Simulation summary

Calculations on Si6Ge5C (space group P1) with GGA-PBEsol yield a mixing energy relative to SiGe and SiC in the Imm2 structure of 76.64 meV/atom. With GGA-PBEsol, we obtain for Si6GeC5 (space group C2) a mixing energy relative to SiGe and SiC in the Imm2 structure of 58.27 meV/atom.